DFT results

r2SCAN meta-GGA gives Ga9ZnZr2 [P4/mmm] an intensity reflection coefficient at 450 nm of 72 %, an intensity reflection coefficient at 550 nm of 69 %, an intensity reflection coefficient at 633 nm of 71 % and an intensity reflection coefficient at 650 nm of 72 %.
r2SCAN meta-GGA gives Pt7Eu3B2 [R-3m] an intensity reflection coefficient at 450 nm of 51 %, an intensity reflection coefficient at 550 nm of 54 %, an intensity reflection coefficient at 633 nm of 62 % and an intensity reflection coefficient at 650 nm of 63 %.